Calculated properties

At the r2SCAN level, the Mg-Cu-Au compound MgCu5Au6 (space group Immm) shows a field gradient's asymmetry (Mg) of 0.03.
According to r2SCAN, the Hf-Au-Zn compound HfAuZn2 (space group Cmcm) has a field gradient's asymmetry (Hf) of 0.39, a field gradient Vzz (Au) of 25.0 ×10²¹ V/m² and a field gradient's asymmetry (Au) of 0.23.
At the r2SCAN level, HfZr2IrAu2Al3 (space group Amm2) shows a field gradient's asymmetry (Hf) of 0.35.
According to r2SCAN, Th3Au4 (space group R-3) has a field gradient's asymmetry (Th) of 0.10.